the MoO2(OH)-OMoO2OH + 2 HF reaction (aqueous, Mo-O cleavage, MoO3 cluster model) (with 3 extra waters treated explicitly, 1 mol L⁻¹ preassembled etchant, metal first coordinates the incoming group) was studied in ωB97M-V/C-PCM//B3LYP-D4 (remark: this method missed its lab check; the change with temperature is unreliable; a lower path may exist; the metal has fewer neighbors than in many solids, so may react far more easily than its film; the metal may hold too few waters; ωB97M-V's barriers on metals are below measured ones; forms with a further bridge, which can be much lower, were left out), where its log10 of the Eyring rate per bond in s⁻¹ (80 °C, 1 mol/L of preassociated etchant) equals 7.5.

Within LC-ωPBE-D3(BJ)/SMD//B3LYP-D4, the aqueous cleavage of the Ti-O bond of Ti(OH)3-OTi(OH)3 (a cluster model of TiO2) by HO2⁻ (keeping its O-O bond) (3 further explicit waters, etchant at 1 mol/L, a path on which the metal first binds the new group) (remark: this method missed its lab check; the change with temperature is unreliable; the metal has fewer neighbors than in many solids, so may react far more easily than its film; the metal may hold too few waters; ωB97M-V's barriers on metals are below measured ones; forms with a further bridge, which can be much lower, were left out) is found to have a log10 of the Eyring rate per bond in s⁻¹ (80 °C, 1 mol/L of etchant) of 7.7.

Within ωB97M-V/C-PCM//B3LYP-D4, Si–N bond cleavage in the silicon nitride cluster model Si(NHSiH3)(NH2)2-NH2 by HF with HCl in aqueous solution (3 extra explicit H2O, [preassociated etchant] = 1 M, associative mechanism) (remark: this method missed its lab check; the change with temperature is unreliable; ωB97M-V's Si-N barriers are far below those from measured etch rates) is found to have a log10 of the Eyring rate per bond in s⁻¹ (80 °C, 1 mol/L of preassociated etchant) of 8.4.

In–N bond oxidation in InCl2(H2O)-NH2 (InN cluster model) by aqueous H2O2 (3 additional explicit water molecules, 1 M etchant, stepwise oxidation) was studied in ωB97M-V/C-PCM//B3LYP-D4 (remark: this method missed its lab check; the change with temperature is unreliable; probably too high, as this functional overestimates saddles with a long O-O bond; the metal has fewer neighbors than in many solids, so may react far more easily than its film; the metal may hold too few waters; ωB97M-V's barriers on metals are below measured ones), where its log10 of the Eyring rate per bond in s⁻¹ (80 °C, 1 mol/L of etchant) equals -8.6.

Within r2SCAN-D4/SMD//B3LYP-D4, the cleavage of the Si–O bond by H3PO4 in water for the Si(OH)3-OSiH3 cluster model of SiO2 (no further explicit waters, etchant at 1 mol/L, associative path) (remark: this method missed its lab check; the change with temperature is unreliable) is found to have a log10 of the Eyring rate per bond in s⁻¹ (80 °C, 1 mol/L of etchant) of 0.5 and a log10 of the Eyring rate per bond in s⁻¹ (160 °C, 1 mol/L of etchant) of 1.0.

Within PBE0-D3(BJ)/SMD//B3LYP-D4, the aqueous oxidation of the Si-Ge bond of SiH2-Ge on an edge of a ten-atom cage cut from silicon and capped with H, as on a (100) face, with Si elsewhere (a cluster model of SiGe) by peracetic acid (etchant conc. 1 M, single-step oxidation, 3 added explicit H₂O) (remark: this method missed its lab check; the change with temperature is unreliable; a structure keeps a stray imaginary mode; ωB97M-V's barriers for Ge and SiGe are far above those from measured etch rates) is found to have a log10 of the Eyring rate per bond in s⁻¹ (80 °C, 1 mol/L of etchant) of -3.7.

aqueous-phase rupture of the Ge–Si linkage in Ge(OH)3-SiH3, a cluster mimicking SiGe, by OH⁻ in the presence of N(CH3)4⁺ (3 extra explicit H2O, [preassociated etchant] = 1 M, associative mechanism) was studied in LC-ωPBE-D3(BJ)/SMD//B3LYP-D4 (remark: this method missed its lab check; the change with temperature is unreliable; ωB97M-V's barriers for Ge and SiGe are far above those from measured etch rates), where its log10 of the Eyring rate per bond in s⁻¹ (80 °C, 1 mol/L of preassociated etchant) equals -1.7.

the aqueous oxidation of the Ge-Si bond of GeH2(SiH3)-SiH3 (a cluster model of SiGe) by H2O2 with HCl (3 further explicit waters, etchant at 1 mol/L, its parts already together, one-step oxidation) was studied in ωB97M-V/C-PCM//B3LYP-D4 (remark: this method missed its lab check; the change with temperature is unreliable; ωB97M-V's barriers for Ge and SiGe are far above those from measured etch rates), where its log10 of the Eyring rate per bond in s⁻¹ (80 °C, 1 mol/L of preassociated etchant) equals -9.1.

the aqueous cleavage of the Ga-O bond of [Ga(OH)3-OSi(OH)3]⁻ (a cluster model of a silicate of Ga) by HF with H3O⁺ (3 further explicit waters, etchant at 1 mol/L, its parts already together, a path on which the metal first binds the new group) was studied in LC-ωPBE-D3(BJ)/SMD//B3LYP-D4 (remark: this method missed its lab check; the change with temperature is unreliable; the metal has fewer neighbors than in many solids, so may react far more easily than its film; the metal may hold too few waters; ωB97M-V's barriers on metals are below measured ones; forms with a further bridge, which can be much lower, were left out), where its log10 of the Eyring rate per bond in s⁻¹ (80 °C, 1 mol/L of preassociated etchant) equals 8.9.

Within PBE0-D3(BJ)/SMD//B3LYP-D4, the aqueous cleavage of the Si-N bond of Si(OSiH3)2(NH2)-NHSiH3 (a cluster model of silicon oxynitride) by F⁻ with NH4⁺ (3 further explicit waters, etchant at 1 mol/L, its parts already together, associative path) (remark: this method missed its lab check; the change with temperature is unreliable; ωB97M-V's Si-N barriers are far below those from measured etch rates) is found to have a log10 of the Eyring rate per bond in s⁻¹ (80 °C, 1 mol/L of preassociated etchant) of 4.2.

Within ωB97M-V/C-PCM//B3LYP-D4, the aqueous cleavage of the Si-C bond of Si(OSiH3)2(OH)-CH3 (a cluster model of a low-k organosilicate) by two HF (3 further explicit waters, etchant at 1 mol/L, its parts already together, associative path) (remark: this method missed its lab check; the change with temperature is unreliable) is found to have a log10 of the Eyring rate per bond in s⁻¹ (80 °C, 1 mol/L of preassociated etchant) of -16.3.

Within PBE0-D3(BJ)/SMD//B3LYP-D4, the aqueous cleavage of the Si-Si bond of SiH(SiH3)2-SiH3 (a cluster model of silicon) by OH⁻ (2 further explicit waters, etchant at 1 mol/L, associative path) (remark: this method missed its lab check; the change with temperature is unreliable) is found to have a log10 of the Eyring rate per bond in s⁻¹ (80 °C, 1 mol/L of etchant) of 3.9.

Within PBE0-D3(BJ)/SMD//B3LYP-D4, the aqueous cleavage of the Ge-Ge bond of GeH(GeH3)(OH)-GeH3 (a cluster model of germanium) by acid hydrolysis with H3O⁺ (3 extra explicit H2O, [etchant] = 1 M, direct route, no adduct) (remark: this method missed its lab check; the change with temperature is unreliable; probably too high, as the hydronium must stay beside the bond; ωB97M-V's barriers for Ge and SiGe are far above those from measured etch rates) is found to have a log10 of the Eyring rate per bond in s⁻¹ (80 °C, 1 mol/L of etchant) of -13.6 and a log10 of the Eyring rate per bond in s⁻¹ (160 °C, 1 mol/L of etchant) of -10.5.

the Si-N cleavage reaction in the SiN_x wet etch by aqueous NH3 (model cluster Si(OH)3-NH2) (3 extra explicit H2O, [etchant] = 1 M, associative pathway) was studied in PBE0-D3(BJ)/SMD//B3LYP-D4 (remark: this method missed its lab check; the change with temperature is unreliable; ωB97M-V's Si-N barriers are far below those from measured etch rates), where its log10 of the Eyring rate per bond in s⁻¹ (80 °C, 1 mol/L of etchant) equals 3.8.

the breaking of the Si-O bond in a cluster model of SiO2, Si(OSiH3)F2-OSiH3, on reaction with OH⁻ in the aqueous phase (1 extra explicit H2O, etchant concentration 1 mol/L, stepwise via adduct) was studied in r2SCAN-D4/SMD//B3LYP-D4 (remark: this method missed its lab check; the change with temperature is unreliable; with so few waters the barrier may be far off), where its log10 of the Eyring rate per bond in s⁻¹ (80 °C, 1 mol/L of etchant) equals 4.0.

the wet-etch step in which H3PO4(aq) cleaves the Ga-O bond of Ga(OH)2(H2O)-OIn(OH)2(H2O) (a cluster standing in for IGZO, ITO or another oxide of In, Ga, Zn or Sn) (3 added explicit waters, c(etchant) = 1 mol/L, via initial addition of the new group to the metal) was studied in ωB97M-V/SMD//B3LYP-D4 (remark: this method missed its lab check; the change with temperature is unreliable; the metal has fewer neighbors than in many solids, so may react far more easily than its film; the metal may hold too few waters; ωB97M-V's barriers on metals are below measured ones; forms with a further bridge, which can be much lower, were left out), where its log10 of the Eyring rate per bond in s⁻¹ (80 °C, 1 mol/L of etchant) equals 6.1 and its log10 of the Eyring rate per bond in s⁻¹ (160 °C, 1 mol/L of etchant) equals 7.5.

the aqueous cleavage of the Ga-N bond of Ga(NH2)2(NH3)-NHGa(NH2)2(NH3) (a cluster model of GaN) by HF with H3O⁺ (3 further explicit waters, etchant at 1 mol/L, its parts already together, a path on which the metal first binds the new group) was studied in r2SCAN-D4/SMD//B3LYP-D4 (remark: this method missed its lab check; the change with temperature is unreliable; the metal has fewer neighbors than in many solids, so may react far more easily than its film; the metal may hold too few waters; ωB97M-V's barriers on metals are below measured ones; forms with a further bridge, which can be much lower, were left out), where its log10 of the Eyring rate per bond in s⁻¹ (80 °C, 1 mol/L of preassociated etchant) equals 2.8.

the cleavage of the Si–O bond in Si(OH)3-OH by aqueous H3PO4 (1 extra explicit H2O, etchant concentration 1 mol/L, stepwise via adduct) was studied in r2SCAN-D4/SMD//B3LYP-D4 (remark: this method missed its lab check; the change with temperature is unreliable), where its log10 of the Eyring rate per bond in s⁻¹ (80 °C, 1 mol/L of etchant) equals 4.3 and its log10 of the Eyring rate per bond in s⁻¹ (160 °C, 1 mol/L of etchant) equals 3.9.

Within PBE0-D3(BJ)/SMD//B3LYP-D4, the aqueous cleavage of the Si-H bond of SiH2(NH2)-H (a cluster model of hydrogen-rich nitride or polysilazane) by HF2⁻ (3 further explicit waters, etchant at 1 mol/L, associative path) (remark: this method missed its lab check; the change with temperature is unreliable; probably overstates the barrier, as another protonated group would leave first) is found to have a log10 of the Eyring rate per bond in s⁻¹ (80 °C, 1 mol/L of etchant) of 3.2.

Hf-O bond breaking by H2O in the water-solvated Hf(OH)3-OHf(OH)3 cluster model of HfO2 (2 extra explicit H2O, pure water, hydrolysis reaction) was studied in r2SCAN-D4/SMD//B3LYP-D4 (remark: this method missed its lab check; the change with temperature is unreliable; the metal has fewer neighbors than in many solids, so may react far more easily than its film; the metal may hold too few waters; ωB97M-V's barriers on metals are below measured ones; forms with a further bridge, which can be much lower, were left out), where its log10 of the Eyring rate per bond in s⁻¹ (80 °C, in pure water) equals 5.9 and its log10 of the Eyring rate per bond in s⁻¹ (160 °C, in pure water) equals 7.2.

Within ωB97M-V/C-PCM//B3LYP-D4, the wet-etch step in which HF(aq) cleaves the Ga-O bond of Ga(OH)2(H2O)-OZn(OH)(H2O)2 (a cluster standing in for IGZO, ITO or another oxide of In, Ga, Zn or Sn) (3 added explicit waters, c(etchant) = 1 mol/L, via initial addition of the new group to the metal) (remark: this method missed its lab check; the change with temperature is unreliable; the metal has fewer neighbors than in many solids, so may react far more easily than its film; the metal may hold too few waters; ωB97M-V's barriers on metals are below measured ones; forms with a further bridge, which can be much lower, were left out) is found to have a log10 of the Eyring rate per bond in s⁻¹ (80 °C, 1 mol/L of etchant) of 7.4.

the breaking of the In-P bond in a cluster model of InP, In(OH)2(H2O)-PH2, on reaction with OH⁻ in the aqueous phase (1 M etchant, no further explicit water, hydrolysis) was studied in DLPNO-CCSD(T)/CBS//B3LYP-D4 plus ωB97M-V/SMD solvation (remark: this method missed its lab check; the change with temperature is unreliable; the metal has fewer neighbors than in many solids, so may react far more easily than its film; the metal may hold too few waters; with so few waters the barrier may be far off; ωB97M-V's barriers on metals are below measured ones), where its log10 of the Eyring rate per bond in s⁻¹ (80 °C, 1 mol/L of etchant) equals -2.8.

the aqueous cleavage of the Hf-O bond of Hf(OH)3-OAl(OH)2(H2O) (a cluster model of doped or mixed HfO2) by H3PO4 (3 further explicit waters, etchant at 1 mol/L, a path on which the metal first binds the new group) was studied in ωB97M-V/C-PCM//B3LYP-D4 (remark: this method missed its lab check; the change with temperature is unreliable; the metal has fewer neighbors than in many solids, so may react far more easily than its film; the metal may hold too few waters; ωB97M-V's barriers on metals are below measured ones; forms with a further bridge, which can be much lower, were left out), where its log10 of the Eyring rate per bond in s⁻¹ (80 °C, 1 mol/L of etchant) equals 5.9 and its log10 of the Eyring rate per bond in s⁻¹ (160 °C, 1 mol/L of etchant) equals 7.1.

OH⁻ attack on Si(SiH3)3–Br (molecular model of silicon after a halogen etch) in water with rupture of the Si–Br bond (cluster-continuum, 1 added explicit waters, etchant at 1 M, direct pathway without adduct intermediate) was studied in PBE0-D3(BJ)/SMD//B3LYP-D4 (remark: this method missed its lab check; the change with temperature is unreliable; rough, as its top isn't a saddle; with so few waters the barrier may be far off), where its log10 of the Eyring rate per bond in s⁻¹ (80 °C, 1 mol/L of etchant) equals 6.7.